{"formula": "tetragonal Ag4SiO4", "sg": "P42/n, #86", "case": "substitutional As impurity at the Si site", "xc": "r2SCAN with HSE06 band edges", "transition level above valence band (+1/0) [eV]": 1.71, "transition level below conduction band (+1/0) [eV]": 0.14}
{"formula": "monoclinic La2O2(SO4)", "sg": "C2/c, #15", "case": "substitutional F impurity at the O site, 8f site, fractional coordinates 0.25, 0.49, 0.62", "xc": "DD-RSH-CAM", "transition level above valence band (+1/0) [eV]": 7.07, "transition level below conduction band (+1/0) [eV]": 1.48, "transition level above valence band (0/-1) [eV]": 7.48, "transition level below conduction band (0/-1) [eV]": 1.08}
{"formula": "arsenopyrite-type RuSbS", "case": "substitutional Se impurity at the S site", "xc": "HSE06 hybrid DFT", "remark": "further charges may be stable", "transition level above valence band (0/-2) [eV]": 1.50, "transition level below conduction band (0/-2) [eV]": 0.05}
{"formula": "LiInMo3O8", "sg": "P3m1", "case": "Mo vacancy", "xc": "HSE06 hybrid DFT", "transition level above valence band (+2/+1) [eV]": 0.75, "transition level below conduction band (+2/+1) [eV]": 1.93, "transition level above valence band (+1/0) [eV]": 0.98, "transition level below conduction band (+1/0) [eV]": 1.70, "transition level above valence band (0/-1) [eV]": 1.60, "transition level below conduction band (0/-1) [eV]": 1.08}
{"formula": "cubic Bi12SnO20", "sg": "I23, #197", "case": "Sn vacancy", "xc": "HSE06 hybrid DFT", "transition level above valence band (+1/-4) [eV]": 1.44, "transition level below conduction band (+1/-4) [eV]": 2.08}
{"formula": "monoclinic ordered ZnSiAs1.5P0.5", "sg": "C2, #5", "case": "substitutional Al impurity at the Si site", "xc": "r2SCAN with HSE06 band edges", "transition level above valence band (0/-1) [eV]": 0.03, "transition level below conduction band (0/-1) [eV]": 1.76}
{"formula": "rhombohedral HfS2", "sg": "R-3m, #166", "case": "Hf vacancy", "xc": "HSE06 hybrid DFT", "transition level above valence band (0/-2) [eV]": 1.41, "transition level below conduction band (0/-2) [eV]": 0.41}
{"formula": "orthorhombic Al2O3", "sg": "Pbcn, #60", "case": "substitutional Dy impurity at the Al site", "xc": "r2SCAN with HSE06 band edges", "remark": "4f levels left out", "transition level above valence band (+1/0) [eV]": 1.33, "transition level below conduction band (+1/0) [eV]": 6.16}
{"formula": "monoclinic Mg2ZnS3", "sg": "Cc, #9", "case": "S vacancy, Wyckoff site 4a, x = 0.38, y = 0.08, z = 0.13", "xc": "DD-RSH-CAM", "transition level above valence band (+2/0) [eV]": 2.83, "transition level below conduction band (+2/0) [eV]": 2.22, "transition level above valence band (0/-1) [eV]": 4.48, "transition level below conduction band (0/-1) [eV]": 0.57, "transition level above valence band (-1/-2) [eV]": 4.72, "transition level below conduction band (-1/-2) [eV]": 0.33}
{"formula": "tetragonal Ga4GeSb2Te", "sg": "I-42m, #121", "case": "substitutional Mg impurity at the Ga site", "xc": "r2SCAN+rVV10 with HSE06 band edges", "transition level above valence band (0/-1) [eV]": 0.01, "transition level below conduction band (0/-1) [eV]": 0.90}
{"formula": "orthorhombic LaMg2NbN4", "sg": "Pmn21, #31", "case": "substitutional Eu impurity at the La site", "xc": "r2SCAN with HSE06 band edges", "transition level above valence band (0/-1) [eV]": 2.07, "transition level below conduction band (0/-1) [eV]": 1.44}
{"formula": "B4 ZnO", "case": "Li-Ag pair (Li(Zn)–Ag(Zn))", "xc": "PBE0", "transition level above valence band (0/-1) [eV]": 1.02, "transition level above valence band (-1/-2) [eV]": 2.11}
{"formula": "orthorhombic Cd2SiAs4", "sg": "Pnma, #62", "case": "substitutional Te impurity at the As site, 4c (0.1, 0.25, 0.96)", "xc": "HSE06 hybrid DFT", "remark": "further charges may be stable", "transition level above valence band (+1/0) [eV]": 0.76, "transition level below conduction band (+1/0) [eV]": 0.02}
{"formula": "C", "sg": "Fd-3m", "case": "N on C's site next to interstitial H", "xc": "HSE06 hybrid DFT", "transition level above valence band (+1/0) [eV]": 0.81, "transition level below conduction band (+1/0) [eV]": 4.49}
{"formula": "BaZn2(AsO4)2", "sg": "P21/c", "case": "O vacancy, site 4e at 0.44 0.64 0.62", "xc": "r2SCAN with HSE06 band edges", "remark": "further charges may be stable", "transition level above valence band (+2/0) [eV]": 2.00, "transition level below conduction band (+2/0) [eV]": 3.20}
{"formula": "Er2MgSe4 spinel", "case": "substitutional Li impurity at the Mg site", "xc": "DD-RSH-CAM", "remark": "further charges may be stable; 4f levels left out", "transition level above valence band (0/-1) [eV]": 0.24, "transition level below conduction band (0/-1) [eV]": 2.39}